Simulation summary

| formula | symmetry | system | theory | remark | result |
|---|---|---|---|---|---|
| bare Cu(111) surface | - | ordered monolayer of the carboxylic acid C13H10O2 (R-COOH → RCOO* + ½ H2, R = biphenyl-4-yl), 3.64 × 10¹⁴ molecules/cm², 1 per cell | rev-vdW-DF2 | this kind of calculation missed its lab check; such changes were mostly too negative | change in work function after coating (Δφ) -1.21 eV |
| superlattice of alternating (111) layers of perovskite SrTiO$_{3}$ and SrHfO$_{3}$ | - | stress-free P$\bar{1}$ phase, 3/1 cation-plane repeat, pseudocubic a ≤ b ≤ c, monodomain, clamped (constant strain) at 0 K | LDA | the same calculation in r2SCAN+rVV10 missed its lab check; omits the quantum motion that keeps real SrTiO3 non-polar | out-of-plane ε$_{r}$ between E = ±1 MV/cm 96.1; ΔP$_{⊥}$ at an out-of-plane field of 1 MV/cm 8.42 μC/cm²; energy storage density at 1 MV/cm perpendicular to the layers 4.14 J/cm³ |
| gas-phase silylation reaction AlH(CH$_{3}$)$_{2}$ + Si$_{2}$H$_{6}$ → AlH(SiH$_{3}$)(CH$_{3}$) + SiH$_{3}$CH$_{3}$ | - | - | transition-state theory with Eckart tunneling on r2SCAN-D4//ωB97X-D3(BJ) | not checked against measurements | log₁₀ of the second-order rate constant (cm³ molecule⁻¹ s⁻¹) in the infinite-pressure limit at 100 °C -31.4; log₁₀ of the second-order rate constant (cm³ molecule⁻¹ s⁻¹) in the infinite-pressure limit at 200 °C -27.9; log₁₀ of the second-order rate constant (cm³ molecule⁻¹ s⁻¹) in the infinite-pressure limit at 300 °C -25.7; log₁₀ of the second-order rate constant (cm³ molecule⁻¹ s⁻¹) in the infinite-pressure limit at 400 °C -24.0 |
| amorphous InGaZnO$_{4}$ generated with a cooling rate of 3 K/ps | - | O atom (bonded to 1 In, 1 Ga and 2 Zn; 3.30 Å from the defect) at an O vacancy holding two H (charge +2; as one H on metal and a hydroxyl; the missing O was bonded to 2 In and 1 Ga; nearest metals Ga at 1.9 Å, In at 2.0 Å, In at 2.3 Å, Ga at 3.3 Å and Zn at 3.6 Å) | r2SCAN | such values missed their lab check; a learned potential made the glass | ¹⁷O quadrupolar coupling constant C_Q -2.36 MHz; η$_{Q}$ 0.79 |
| the gas-phase reaction WCl5(NHMe2) → WCl5 + HNMe2 | - | - | PBE0-D3(BJ) | - | d$_{reactant}$(W-N), leaving ligand 2.310 angstrom; total Wiberg-Mayer bond order to the dissociating ligand 0.38; relaxed force constant (1/compliance constant) of the scissile bond 112 N/m; q$_{Bader}$(LG), reactant (LG = leaving group) 0.16 e; unrelaxed electronic dissociation energy 193 kJ/mol |
| Mo(110) with adsorbed BHF$_{2}$ | - | - | optB88-vdW//rev-vdW-DF2 | the same calculation in rev-vdW-DF2 missed its lab check | ΔE$_{ads}$ (negative for stable adsorption) -1.12 eV; formation energy E$_{f}$ with respect to gaseous HF, BH$_{3}$ and H$_{2}$ -4.12 eV |
| tetrahydrofuran adsorbed on hydroxylated α-Al2O3(0001), with 15.3 bridging OH per nm² | - | not dissociated, surface concentration 0.73E14 cm-2 | r2SCAN+rVV10 | - | sum of the net atomic Bader charges over the adsorbate 0.01 e; vacuum level shift upon adsorption -0.28 eV |
| the gas-phase dissociative ionization e⁻ + Al(SiMe3)Cl → AlCl⁺ + SiMe3 + 2 e⁻ | - | - | B2GP-PLYP-D3(BJ)//ωB97X-D3(BJ) | not checked against measurements | thermochemical onset at 0 K 10.23 eV |
| polar orthorhombic (Pca21) HfO2 with Be on 3.12% of the cation sites and compensating vacancies on 1.56% of the O sites | - | stress-free, one quasi-random Hf31BeO63 cell | HSE06 on r2SCAN+rVV10 geometries | not checked against measurements | computed band-gap energy (counting any defect levels) 5.40 eV |
| the aqueous reaction H2O + Zr(OH)3(OZrF3) → ZrF3(OH) + Zr(OH)4 | - | undissociated molecules at 1 mol/L in pure water, no explicit solvent | r2SCAN-D4/SMD//B3LYP-D4 | checked against only a few measurements | Gibbs free energy of reaction at 25 °C 10.7 kJ/mol |
| α-cristobalite SiO2(101) with 4.9 single silanols per nm² | - | reaction O-H* + SiH2I2 → O-SiH2I* + HI (first ligand exchange), 1.63 nm² cell | rev-vdW-DF2//r2SCAN+rVV10 | r2SCAN+rVV10 missed its lab check on barriers | activation barrier relative to the adsorbed state 0.67 eV; energy of the transition state above the separated reactants 0.23 eV; reverse barrier from the adsorbed products 0.79 eV; overall energy barrier including desorption (largest rise from any state to a later one) 0.67 eV |
| layered hexagonal (held flat) AlN with Zn on 4.17% of the cation sites and Ta on 2.08% of the cation sites | - | stress-free, one quasi-random Al45Zn2TaN48 cell | r2SCAN+rVV10 | - | effective CN of N 4.6; average bond distance of N to its bonded neighbors 1.950 angstrom |
| dissociation step Mo(CO)3(ad) → Mo(CO)2(ad) + CO(ad) on β-Mo2N(001) with mixed Mo/N termination | - | - | r2SCAN+rVV10//rev-vdW-DF2 | this method puts whole depositions too far uphill; the surface itself rearranges | reaction energy at infinite separation of the adsorbed species -0.62 eV |
| Al(CH$_{3}$) on Al/Ni-terminated NiAl(110) with 7.5 preadsorbed Cl atoms/nm² | - | surface cell area 0.94 nm² | rev-vdW-DF2 | this method missed its lab check on clean surfaces | E$_{f}$ [reference phases: Al(s), CH$_{4}$(g), H$_{2}$(g)] -0.96 eV; weakening of adsorption relative to the clean surface (positive if weaker) -0.65 eV |
| clean Ru(0001) surface | - | reaction HfCp(NMe2)3 → Hf(C5H5)(NMe2)2* + NMe2* (HfCp(NMe2)3 = (cyclopentadienyl)tris(dimethylamido)hafnium) at a full inhibitor layer of bis(dimethylamino)dimethylsilane (bound by SiMe2(NMe2)2 → SiC6H17N2* + ½ H2; 1.9 per nm²), 1.57 nm² supercell | r2SCAN+rVV10 | an unconfirmed saddle; the inhibitors move aside, over an unknown barrier | transition-state Hf–N distance (reacting atoms) 3.44 angstrom; transition-state N–Ru distance (reacting atoms) 2.16 angstrom |
| orthorhombic silicon carbodiimide nitride | Aea2 | Ga on the Si site (Ga$_\text{Si}$) | DD-RSH-CAM | this method missed its lab check on levels | zero-phonon transition energy for electron capture by the q = 0 defect 5.87 eV; reorganisation energy λ for electron capture by a centre of charge 0 0.85 eV; mean phonon energy E$_{ph}$ for capture of an electron by the 0 charge state 82 meV; lower bound on the Huang–Rhys factor S for electron capture in charge state 0 10.4; classical ΔE$_{b}$ for nonradiative electron capture at charge 0 7.37 eV; PL band maximum ħω_max for radiative capture of a CBM electron in charge state 0 5.02 eV |
| tetragonal titanium trialuminide | I4/mmm | Ti on Al's site paired with one Al vacancy, D0₂₂ phase | r2SCAN + transition-state theory with r2SCAN vibrations | this method missed its lab check on diffusion in compounds; its lowest form is Ti vacancy plus 2 × Ti on Al's site; uses lower magnetic states in which it wasn't relaxed | base-10 logarithm of the point-defect diffusivity (cm²/s) at 300 °C for migration within the basal plane -15.7 |
| neutral Na atom interacting with a neutral Te atom in vacuum | - | lowest electronic state found, unrestricted calculation | scalar-relativistic LDA | unlike r2SCAN's | net number of unpaired electrons at 0.25 Å 1 |
| amorphous MgSiO3 | - | one H2 molecule, at one cell's bottleneck, in a ring of 3 Mg, 3 Si and 6 O atoms, centred 1.1 Å from the nearest atom of the undisturbed glass, closest contact H to O 1.69 Å | PBE0-D3(BJ) on r2SCAN+rVV10 geometries | not checked against measurements; a learned potential made the glass; bonds of the glass change | gas permeation barrier, taken as the maximum insertion energy along the easiest path through the glass with respect to the free gas 1.21 eV; bottleneck energy of the easiest diffusion path through the glass, relative to the most stable site 1.22 eV |
| Al-doped rutile TiO$_{2}$ with 1 Al replacing Ti and 1 interstitial H per 8 formula units | - | lowest-energy configuration found, (101) film coherently strained to MoO$_{2}$, space group P1, ideal rutile axes | LDA | the same calculation in PBEsol on the r2SCAN+rVV10 structure missed its lab check; for one orientation of the dopants | ε$_{∞}$,aa 5.89; electronic dielectric constant ε$_{∞}$ along b 5.99; ε$_{∞}$ along c 7.34 |
| amorphous In-Ga-Zn oxide (In:Ga:Zn = 2:1:2) | - | 14 Ga atoms, defect-free, quenched sample 2 | LAK on r2SCAN geometries | such values missed their lab check; a learned potential made the glass | ⁷¹Ga C_Q magnitude averaged over all sites 17.3 MHz; mean absolute value of C_Q (eQV_zz/h) for ⁷¹Ga in the 7 GaO4 units 15.5 MHz; mean absolute value of C_Q (eQV_zz/h) for ⁷¹Ga in the 7 GaO5 units 19.0 MHz |
| elementary step AlH(CH$_{3}$)$_{2}$Br* + TiBr$_{3}$* → Al(CH$_{3}$)$_{2}$Br* + TiHBr$_{3}$* on the Al-terminated (110) surface of γ-TiAl | - | - | harmonic transition-state theory on optB88-vdW//rev-vdW-DF2 | the same calculation in rev-vdW-DF2 missed its lab check on barriers; close to its periodic image, so may depend on the cell's size; the barrier may be far too high, as the path may not begin at the reactant's lowest pose; only an estimate, as no saddle converged | log10 of the reverse rate coefficient in s⁻¹ per surface site at 300 °C, for unit coverages of the reacting species 4.5 |
| wz-GaN with a cation-site Gd concentration of 33.3% | - | (0001) film, +1% biaxial strain, one Ga$_{32}$Gd$_{16}$N$_{48}$ SQS | PBEsol | not checked against measurements | a-axis lattice parameter 3.439 angstrom; unit-cell parameter c 5.290 angstrom |
| AlB2-type tantalum diboride | - | (0001) single crystal, in-plane transport perpendicular to [11$\bar{2}$0], fully diffuse surface scattering (p = 0) | r2SCAN + a Boltzmann size-effect model | not checked against measurements; its bulk resistivity comes from a calculation that missed its lab check | resistivity of a 5 nm wide square wire at 295 K 24.1 uOhm cm; resistivity of a 10 nm wide square wire at 295 K 17.7 uOhm cm; resistivity of a 20 nm wide square wire at 295 K 14.5 uOhm cm |